Calculated properties

Q: What does MACE-MPA-0 (machine-learned potential) give for the Sb(Bi) defect in BiNb5 (space group #12) (1 in 4)?
A: The substitution energy is -0.9 eV.

Q: What does PET-OMAD-S (machine-learned potential) give for the neutral Y(Al) defect in ordered YGa1.5Al1.5 (space group #166) (32-atom cell, from the pure elements)?
A: The formation energy is 0.7 eV.

Q: What does DFT-r2SCAN give for a sheet of VPtSe4 (remark: doubtful)?
A: The ionization potential is 5.4 eV.

Task: estimate the DFT-r2SCAN result for the Au(Zn) defect (site 3 of 5) in InZn15 (space group #187) (1 in 45).
Answer: lattice constant a 5.258 Å, lattice constant c 10.30 Å, mean distance from the doped site to its 12 nearest neighbours 2.779 Å and change in volume per atom 0.128 %